DFT results

| crystal | case | functional | remark | result |
|---|---|---|---|---|
| GaAs (space group F-43m) doped with 6.9×10²⁰ cm⁻³ Ge occupying 3.12% of the As sublattice | periodic neutral impurities, r2SCAN lattice of the undoped host, spin-orbit coupling neglected | TASK on r2SCAN geometries | the same calculation in HSE06 missed its lab check | rise of the absorption edge (undoped host with as many holes in rigid bands) 0.421 eV; optical effective mass (undoped host with as many holes in rigid bands) 0.400 m_e; unscreened plasma energy (undoped host with as many holes in rigid bands) 1.54 eV |
| Sn-doped In2O3 (Ia-3, 9.5×10²⁰ cm⁻³, 3.12% of In sites substituted) | uncharged dopants in a regular array, each next to 6 oxygen atoms, r2SCAN lattice as before doping, point symmetry -3 at the dopant, SOC ignored | HSE06 on r2SCAN geometries | this method missed its lab check; another form is close in energy, and other methods may prefer it | rise of the absorption edge (undoped host with as many electrons in rigid bands) 1.213 eV; optical effective mass (undoped host with as many electrons in rigid bands) 0.375 m_e; unscreened plasma energy (undoped host with as many electrons in rigid bands) 1.87 eV |